When Ti2MnRh2AuAl2 in P-4m2 is calculated with DFT (PBEsol), the DOS within ~0.4 eV of E_F is 0.447 states/eV per atom.
When neutral antisite Co on the Si sublattice in Fe₂Co₅Si in No. 55 (32-atom cell) is calculated with DFT-LDA, the DOS within ~0.4 eV of E_F is 1.012 states/eV per atom, the spin polarization near the Fermi level is -34.36 %, the net spin magnetization integrated over the cell is 47.55 μ_B and the maximum local spin moment is 2.505 μ_B.
We ran HSE06 hybrid DFT on a neutral Mg vacancy (14-fold site) in Mg4Zn3 in P6/mmm (42-atom cell) and found that its DOS within ~0.4 eV of E_F is 0.298 states/eV per atom.
When Ni₅SiAs in No. 123 is calculated with HSE06 hybrid DFT, the DOS within ~0.4 eV of E_F is 0.385 states/eV per atom.
When Pb substituting for Ag (11-fold site) in La2Ag3Cu2 in C2/m (1 in 12) is calculated with r2SCAN+SOC, the DOS within ~0.4 eV of E_F is 0.573 states/eV per atom.
We ran DFT (PBEsol) on V substituting for Si in Ta2Si in I4/mcm (1 in 8) and found that its DOS within ~0.4 eV of E_F is 0.699 states/eV per atom.
We ran HSE06 hybrid DFT on Ti-site Cr in rocksalt titanium carbide in No. 225 (3.7% Cr) and found that its DOS within ~0.4 eV of E_F is 0.158 states/eV per atom.
When Se-site Br (site 3 of 4) in ordered PtSe₁.₆Te₀.₄ in No. 164 (1 in 24) is calculated with r2SCAN+D3(BJ), the DOS within ~0.4 eV of E_F is 0.274 states/eV per atom.
When ZnC in No. 194 is calculated with rVV10, the DOS within ~0.4 eV of E_F is 0.161 states/eV per atom.
When Zn substituting for As in Mn4AlC2As in P-6m2 (1 in 4) is calculated with HSE06 hybrid DFT, the DOS within ~0.4 eV of E_F is 0.315 states/eV per atom, the spin polarization near the Fermi level is 4.15 % and the maximum local spin moment is 3.478 μ_B.
We ran mBEEF on TiNbC in R3m and found that its DOS within ~0.4 eV of E_F is 0.678 states/eV per atom.
When Al substituting for In in Pd4In3 in R-3 (1 in 12) is calculated with BEEF-vdW, the DOS within ~0.4 eV of E_F is 0.368 states/eV per atom.
When Si-site As in Ti₂VSi₂ in No. 127 (1 in 12) is calculated with DFT (PBEsol), the DOS within ~0.4 eV of E_F is 0.596 states/eV per atom.
We ran DFT (PBEsol) on Co-site Ga (site 5 of 5) in Ru₃Rh₂Co₅ in No. 156 (6.67% Ga) (remark: doubtful) and found that its DOS within ~0.4 eV of E_F is 1.163 states/eV per atom, its spin polarization near the Fermi level is -9.35 %, its net spin magnetization integrated over the cell is 13.54 μ_B and its maximum local spin moment is 1.746 μ_B.
When Zr₃N₂S in No. 194 is calculated with DFT-LDA, the DOS within ~0.4 eV of E_F is 0.310 states/eV per atom.
We ran HSE06 hybrid DFT on Pd₅Au₃ in No. 65 and found that its DOS within ~0.4 eV of E_F is 0.668 states/eV per atom, its shear modulus (VRH average) is 41.39 GPa, its modulus of elasticity (Hill average) is 114.5 GPa, its Hill-averaged Poisson ratio is 0.383, its polycrystalline longitudinal sound velocity is 3.860 km/s and its polycrystalline transverse sound velocity is 1.679 km/s.